Calculated properties

SiH2 [Pnma] by HSE → computed smallest direct gap 3.97 eV
As2P2S4 [P21/c] by HSE → computed smallest direct gap 2.93 eV
ZrCuSn intermetallic [P63mc] by phonons alone in r²SCAN, at 300 K → electron λ_mfp(300 K) 6.1 nm
strontium rhenium oxide SrRe2O8 [P4/nnc], gap: own, wavelength: 589, thickness: 500 by r²SCAN with independent particles and r²SCAN's gap, where absorption reaches 1 per μm → absorption onset (α = 1 μm⁻¹) 4.81 eV
hafnium tin sulfide HfSnS3 [R-3] by r²SCAN+rVV10 → enthalpy of formation -1.2 eV atom⁻¹
Sn2TeSe3 [P-3m1], start: r²SCAN by GW (G₀W₀@r²SCAN) → computed electronic band gap 0.8 eV
Na2PtCuH6 [Fm-3m] by r²SCAN → enthalpy of formation -0.3 eV atom⁻¹
LiAl2 intermetallic [I4/mmm] by GGA-PBE → enthalpy of formation -0.1 eV atom⁻¹